DFT results

[WC] Rb2BaSn2Se4 (space group C2/m): computed electronic band gap = 0.69 eV
[GAM] (0 1 0)-oriented Au2 Ca7 Pd2 surface (space group Imm2), 7.6 Å thin film: average DOS within approximately ±0.2 eV of the Fermi level = 0.775 states/eV per atom
[rVV10] Bi2Se2ClI (space group P3m1), Te substituting for I, 1 in 4 (remark: doubtful: the moment doesn't fit the electron count, so bands are partly filled on this k-mesh): total magnetic moment per cell = 0.794 μB, maximum atom-resolved spin moment = 0.225 μB
[mTASK] (1 0 1)-oriented Al3 Ru2 surface (space group I4/mmm), 6.0 Å thin film: average DOS within approximately ±0.2 eV of the Fermi level = 0.348 states/eV per atom
[DFT-PBEsol] Cu1 Ir2 Zn1 (space group P4mm): average DOS within approximately ±0.4 eV of the Fermi level = 0.713 states/eV per atom
[WC] Sc2TeSe (space group P-6m2), (11-20) surface, 9.7 Å film: average DOS within approximately ±0.2 eV of the Fermi level = 0.785 states/eV per atom
[r²SCAN+D3(BJ)] LaAuSn (space group F-43m), (110) surface, 9.7 Å film: VBM depth below vacuum = 3.39 eV
[mBEEF] (0 0 1)-oriented Pt8 Sn1 surface (space group I4/mmm), 7.9 Å thin film: computed electronic band gap = 0.00 eV
[DFT-PBEsol] AmI2 (space group P21/c), (001) surface, 7.6 Å film: maximum atom-resolved spin moment = 6.601 μB
[DFT-PBEsol] As1 Mn1 S4, neutral Mn-site vacancy (V_{Mn}) in a sheet, supercell of 36 atoms: work function = 6.02 eV
[r²SCAN-L] Al1 Ti1 (space group P3m1): average DOS within approximately ±0.4 eV of the Fermi level = 0.875 states/eV per atom
[DFT-PBEsol] Zr5VRu4 (space group P4/mmm) (remark: not the ground state; doubtful): computed electronic band gap = 0.00 eV
[DFT-PBEsol] Cr1 Pd1 Pt1 Rh1 (space group Pm): average DOS within approximately ±0.4 eV of the Fermi level = 0.974 states/eV per atom, maximum atom-resolved spin moment = 1.528 μB
[r²SCAN+SOC] (0 1 0)-oriented Pt6 Rh2 Ru1 surface (space group C2/m), 7.7 Å thin film (remark: doubtful: it includes the strain energy of another functional's geometry): γ_surf = 2.30 J/m2
[DFT (LDA)] (1 0 1)-oriented Pt1 Ta1 surface (space group P4/mmm), 4.6 Å thin film (remark: doubtful: it includes the strain energy of another functional's geometry): γ_surf = 2.51 J/m2
[DFT-HSE06] M'-type GdTaO₄, C replacing O (C_{O}) (3-fold site), 6.25% C doping: computed energy gap between occupied and unoccupied states = 2.487 eV, total magnetic moment per cell = 30 μB, maximum atom-resolved spin moment = 6.965 μB
[DFT-r2SCAN] Ge3 O2 Sc4 Y2 (space group I4/mmm), neutral Ge-site vacancy (V_{Ge}) (9-fold site), supercell of 33 atoms: average DOS within approximately ±0.4 eV of the Fermi level = 0.557 states/eV per atom
[DFT-r2SCAN] Hf4InC2Sb, (11-20) film, about 8 Å thick (on the ordered crystal's own axes), with Bi for the outermost Sb: work function = 3.66 eV
[BEEF-vdW] Ca1 F6 Ti1 (space group C2/m), Lu replacing Ca (Lu_{Ca}), on 1 of 4 sublattice sites: computed max. energy gap near E_F = 4.742 eV, computed energy gap between occupied and unoccupied states = 0.000 eV
[PET-OMat-S (machine-learned potential)] (0 1 0)-oriented Ge2 Ni2 Pd1 surface (space group Pm), 12.9 Å thin film: γ_surf = 1.27 J/m2
[DFT-PBEsol] Ni3 W1 (space group P6₃/mmc): average DOS within approximately ±0.2 eV of the Fermi level = 0.965 states/eV per atom
[r²SCAN+D3(BJ)+SOC] Ga2 In3 N8 Sc3 (space group Cm), neutral In on the Ga site (In_{Ga}) (6-fold site), 48-site supercell, all Δμ = 0 relative to the elemental phases (remark: doubtful: it includes the strain energy of another functional's geometry): defect formation enthalpy ΔH_f = 0.24 eV
[PET-OMat-S+D3(BJ) (machine-learned potential)] CsKNaUCl6 (space group F-43m): mean atomic volume = 31.8 Å3/atom
[DFT-r2SCAN] Mg2MnCdS2Te2 (space group Cm): computed electronic band gap = 1.78 eV
[DFT (LDA)] Al1 Nb1 O6 Sr2 (space group Fm3̄m), Mo replacing Al (Mo_{Al}), on 1 of 4 sublattice sites (remark: doubtful: the moment doesn't fit the electron count, so bands are partly filled on this k-mesh): total magnetic moment per cell = 2.332 μB, maximum atom-resolved spin moment = 1.423 μB
[HSEsol] (0 0 1)-oriented Ge2 Nb1 Sc2 Ta1 surface (space group P4̄m2), 14.7 Å thin film: average DOS within approximately ±0.2 eV of the Fermi level = 0.723 states/eV per atom
[DFT-r2SCAN] (1 0 1)-oriented tetragonal WO₃ surface (space group P4/ncc), 6.6 Å thin film: VBM depth below vacuum = 8.78 eV
[MACE-MPA-0 (machine-learned potential)] Cu1 La4 O7 (space group C2/m): ΔE_f = -3.14 eV per atom
[DFT-r2SCAN] (1 0 0)-oriented N5 Sc4 Y1 surface (space group I4/m), 7.2 Å thin film: mean NN distance = 2.110 Å, distance between the top and bottom atomic planes of the slab = 6.332 Å, smallest interatomic separation = 2.003 Å
[DFT-HSE06] spinel Sn₃N₄ (space group Fd3̄m): average electron effective mass = 0.14 m0
[PET-MAD-S 1.6 (machine-learned potential)] Pb6 S2 Se1 Te3 (space group C2/m), neutral Pb-site vacancy (V_{Pb}) (site 2 of 2), 36-site supercell, all Δμ = 0 relative to the elemental phases: defect formation enthalpy ΔH_f = 1.28 eV
[SG4] Ag2 Ga9 Mg3 (space group Immm), Li replacing Ag (Li_{Ag}), 16.7% Li doping: average DOS within approximately ±0.4 eV of the Fermi level = 0.305 states/eV per atom